Calculated properties

[PBEsol] SiO₂ (amorphous, surface OH: 4.1 nm⁻²), band of the torsion of OH bonded to Hf (one mode per cell) at the reacting site before the step O-H* + O-Hf(OH)3* → (O)2Hf(OH)2* + H2O (earlier: HfCl4 binds at O-H and loses Cl as HCl, then H2O replaces the grafted group's Cl with OH, releasing HCl (three times)), 1.5 nm² per periodic cell (remark: not checked against measurements; one small patch, and a learned potential made the glass; less sure, as it couples to atoms that were held): absolute IR intensity A per cell (E-field perpendicular to the surface) = 0.7 km/mol